compound, case, method, remark, Bader atomic charge q(Cl) in the electronic ground state [e], "net Bader charge of the core-ionized chlorine atom, core-hole charge included [e]", change in adsorbate Bader electron population from the ground state to the core-hole state (overestimates electron transfer), max–min spread in initial-state Cl 2p3/2 chemical shifts among like atoms [eV]
"HfO2(-111) (monoclinic, clean surface)", "Cl atom (bonded to Si, and to Hf of the surface; Cl-Si 2.37 Å, Cl-surface Hf 2.70 Å; one of 2 alike) of intact adsorbed Si2Cl6, at a coverage of 0.76/nm²", r²SCAN on r²SCAN+rVV10 geometries, "at best metastable, as a reacted form is lower", -0.70, -0.01, 0.18, 0.46